| Crystal | Symmetry | Case | Functional | Result |
|---|---|---|---|---|
| Ag5F3Cl2 | R-3m, rhombohedral | at p = 3 GPa | r2SCAN | lattice constant a 3.968 Å; lattice constant c 34.53 Å; density 7.058 g/cm³; mean distance to the nearest neighbour 2.526 Å; mean distance from the Ag site to its 6 nearest neighbours 2.573 Å |
| W6AlSiC4 | P-6m2, hexagonal | - | PBEsol | lattice constant a 3.065 Å; lattice constant c 17.86 Å; density 13.78 g/cm³; mean distance to the nearest neighbour 2.219 Å; shortest distance from W to its first shell of neighbours 2.094 Å; longest distance from W to its first shell of neighbours 2.188 Å |